| Crystal | Space group | System | Functional | Remark | Surface energy [J/m²] |
|---|---|---|---|---|---|
| GaV3O9(1 1 1) | C2/c | - | r²SCAN | may be polar | 0.67 |
| Ni2GaS3 | Cc | (13-3) surface, no spin | GGA-PBEsol | - | 0.56 |
| A15 Zr3Au(2 1 1) | - | - | r²SCAN | - | 1.83 |
| Mg2CdZnSe4(1 0 2) | I-42m | - | r2SCAN+rVV10 | - | 0.57 |
| ScSbS3(0 0 1) | Pnma | - | r2SCAN+rVV10 | - | 0.23 |
| ZnSnAsP | I212121 | (001) surface, another cut | r²SCAN | may be polar | 0.96 |
| defect chalcopyrite HgAl2S4(1 0 2) | - | - | r²SCAN | - | 0.62 |
| LaSnO(1 0 0) | P4/nmm | - | r²SCAN | - | 0.74 |
| Hf3Al2 | P42/mnm | (212) surface | r²SCAN | - | 2.01 |
| Ti3RhC2(10-10) | P63/mmc | - | r²SCAN | - | 2.14 |
| orthorhombic BaNb2O6(0 0 1) | C2221 | - | r²SCAN | - | 0.97 |
| La2Ge2Se | R-3m | (01-18) surface | r2SCAN+D4 | - | 0.85 |